Simulation summary

Q: What does GGA-PBEsol give for AlPt [P4/mmm]?
A: The electronic DOS in a window of about ±0.4 eV centered on the Fermi energy is 0.343 states/eV per atom and the largest normal-mode wavenumber at the simulation cell's Brillouin-zone center is 292.3 cm^-1.

Task: estimate the r²SCAN result for GaPSSe3 [P1] (+1.5% biaxial strain in the (001) plane).
Answer: V/N 26.2 Å^3/atom